r²SCAN+rVV10 gives Pnma MgB4(101) on F-43m BP(110) an interfacial work of separation of 2.05 J m-2, a shortest interatomic distance across the interface of 1.74 Å and an interfacial dipole shift of -1.78 eV.